Simulation summary

Compound  Symmetry  System  Functional  Remark  a_iso(¹⁴N) [MHz]  Dipolar hyperfine coupling T of ¹⁴N (A∥ = A_iso + 2T) [MHz]
beta-trisilicon tetranitride  P63/m, hexagonal  Sb_N center, charge -1, spin 1/2, on the N site with 3 Si at a mean 1.74 Å, about Cs symmetry, nucleus: N with 3 Si at 1.73 to 1.77 Å, 3.09 Å from the atom with the most spin  r²SCAN on HSE06 geometries  this charge is never the stable one; in a test radical the isotropic part was over 25% off the all-electron value  28.7  1.86